formula  case  theory  remark  O 1s binding energy (referenced to the vacuum level of the adsorbate-free surface, calibrated to one measured line) [eV]  O 1s BE shift from the substrate signal [eV]
α-cristobalite SiO2(101) with 4.9 single silanols per nm²  surface O atom (bonded to Si, and to In of the adsorbate; accepting an H bond from O; 0.4 Å below the adsorbate-free surface's top heavy atom) beside the adsorbed product of the step O-H* + InMe3 → O-InMe2* + CH4, coverage 0.61 per nm²  HSE06 ΔSCF on r²SCAN+rVV10 geometries  its lab check passed, but had no case like this; the product may have lower forms  536.03  -1.92